Simulation summary

According to LAK with a full core hole on r²SCAN geometries, an O atom (neighbours In at 2.06 Å (which has 5 O), In at 2.06 Å (6 O), In at 2.14 Å (5 O), In at 2.64 Å (6 O)) in amorphous InGaZnO4 of low density (5.24 g/cm³) (defect-free, quenched sample 3, 1 eV broadening, energy scale calibrated to ZnO's measured peak) (remark: such values missed their lab check; a learned potential made the glass) has an O K-edge onset energy (σ = 0.25 Mb) of 531.45 eV, an O K-edge XAS intensity-weighted average energy (IWAE, 528–548 eV) of 538.36 eV, a X-ray absorption peak energy Ep (O K edge, 1st of 3 peaks) of 532.8 eV, an energy position of oxygen K-edge XANES peak 2 of 3 of 539.0 eV and an oxygen K-edge NEXAFS peak position (3rd peak out of 3) of 544.3 eV.